DFT results

Sc6AlGaSi4 [C2/m] by HSE06 -> D(E) averaged from about 0.4 eV below to about 0.4 eV above EF 0.404 states/eV per atom, maximum phonon frequency at Γ (simulation cell) 393.7 cm⁻¹, alloy formation enthalpy from the Immm parent compounds Sc3AlSi2 and Sc3GaSi2 -0.037 meV/atom
ZrTa2SiC2 [P63mc] by r2SCAN -> D(E) averaged from about 0.4 eV below to about 0.4 eV above EF 0.340 states/eV per atom
In2Ga5N4As3 [Cm] by r2SCAN+SOC -> D(E) averaged from about 0.4 eV below to about 0.4 eV above EF 0.059 states/eV per atom
Ta6C5 [C2/m], +2% biaxial strain in the (001) plane, other dimensions held by r2SCAN -> D(E) averaged from about 0.4 eV below to about 0.4 eV above EF 0.322 states/eV per atom, elastic strain energy 18.85 meV/atom, average in-plane stress (tensile positive) 11.95 GPa
Ca2IrRhN2 [Pmmm] by r2SCAN -> D(E) averaged from about 0.4 eV below to about 0.4 eV above EF 0.387 states/eV per atom
NbTeS [P2/m] by LDA -> D(E) averaged from about 0.4 eV below to about 0.4 eV above EF 0.555 states/eV per atom
MnPt [P4/mmm] by SCAN -> D(E) averaged from about 0.4 eV below to about 0.4 eV above EF 0.343 states/eV per atom, largest atomic spin magnetic moment 4.022 μ_B; vs experimental value: ordered moment = 4.3 μB (tetragonal, for Mn, 290 K)
W3TiSi8 [P4/mmm] by HLE17 -> D(E) averaged from about 0.4 eV below to about 0.4 eV above EF 0.249 states/eV per atom